DFT results

With r2SCAN+rVV10, we obtain for a surface Ru atom (bonded to 6 Al and 4 Ru, and to Si and Cl of the adsorbate; 0.2 Å above the adsorbate-free surface's top heavy atom) beside reacted SiMe3Cl (split into C2H6Si (on Ru), CH3 (on Ru) and Cl (on Al and Ru)) on bare RuAl(110) (coverage 1.00 per nm²) (remark: other products may be lower) a d_min(Ru–Al) of 2.55 Å, a d_max(Ru–Al) of 2.72 Å, a smallest bond length d(Ru–Ru) of 2.88 Å, a longest Ru–Ru bond of 3.13 Å, a Ru–Si bond length to the adsorbate of 2.42 Å and a Ru–Cl bond length to the adsorbate of 2.49 Å.